formula & space group & case & functional & energy of fluorine adsorption with the Heyd–Scuseria–Ernzerhof (HSE06) functional [eV] \\
\hline
CaMgHf2O6 & R-3 & (0001) surface & the study of adsorption in HSE06 (starting from r2SCAN's structures) & 2.10 \\
AlScO$_3$ & C2/m & (100) face & the study of adsorption in HSE06 (starting from r2SCAN's structures) & 2.49 \\
Al$_2$GaScO$_6$ & P2$_1$/m & (100) face & the study of adsorption in HSE06 (starting from r2SCAN's structures) & 2.37 \\
HfZnO$_3$ & R$\bar{3}$ & (0001) face & the study of adsorption in HSE06 (starting from r2SCAN's structures) & 2.57 \\
palmierite-type Nb$_2$Ba$_3$O$_8$ & - & (01$\bar{1}$5) face & the study of adsorption in HSE06 (starting from r2SCAN's structures) & 1.02 \\
ZrThO$_4$ & P2/c & (010) face & the study of adsorption in HSE06 (starting from r2SCAN's structures) & 1.42 \\
Ca2Zr3O8 & C2/m & (100) surface, slab: large & the study of adsorption in HSE06 (starting from r2SCAN's structures) & 1.96 \\
ZrAl$_2$BaO$_6$ & P$\bar{1}$ & (001) face & the study of adsorption in HSE06 (starting from r2SCAN's structures) & 2.39 \\
ZrHfO$_4$ & Pmma & (011) face & the study of adsorption in HSE06 (starting from r2SCAN's structures) & 1.95 \\
ZrSrO$_3$ & R$\bar{3}$ & (0001) face & the study of adsorption in HSE06 (starting from r2SCAN's structures) & 1.53 \\